First-principles data

Calculations on Ba2TiSnO6 (P4/mmm) (+1% biaxial strain in the (001) plane) with PBEsol yield a length of lattice vector a of 4.108 Å, a lattice parameter c of 8.046 Å, a volumetric mass density of 6.570 g/cc, an average distance from each atom to its closest neighbor of 2.174 Å, a minimum distance from Ti to its nearest neighbors of 1.935 Å and a longest Ti bond length in the first coordination shell of 2.054 Å. Calculations on rock-salt HfN (Fm-3m) (-2.4% biaxial strain in the (001) plane, other dimensions held) with PBEsol yield a density of states within about 0.2 eV of the Fermi energy of 0.292 states/eV per atom and a mean carrier speed at the Fermi energy of 11.12 10⁵ m/s. With PET-MAD-S 1.6 (machine-learned potential), we obtain for ThZn2 (P6/mmm) (+3.6% shear strain between [1-100] and [11-20]) a total energy per atom referenced to zero strain of 4.319 meV per atom and a shear stress component of 1.755 GPa. Calculations on ZrSi4GeN8 (I-4) (-1.6% biaxial strain in the (001) plane) with MACE-MPA-0 (machine-learned potential) yield an atomic volume of 11.0 A^3/atom. With SCAN, we obtain for BaSnO3 (I4/m) (on the lattice of BaTiO3) an electron band mass of 0.37 m_e. Experimentally, BaSnO3 (Pm-3m) has an electron mass of 0.4 m_e (film, 298 K, La-doped, epitaxial on (001) SrTiO3, from thermopower vs carrier density). With PBE, we obtain for Li4H3O3I (P21/m) an atomic volume of 13.8 A^3/atom. Calculations on SnAs2S2Te2 (I-4m2) with MACE-MPA-0 (machine-learned potential) yield a ΔE_f of 0.07 eV atom⁻¹. With PBEsol, we obtain for ordered Ga1.5Al0.5O3 (Cm) (-2.25% biaxial strain in the (010) plane) a longest Al bond length in the first coordination shell of 1.787 Å and a strain perpendicular to the (010) plane of 1.429 %.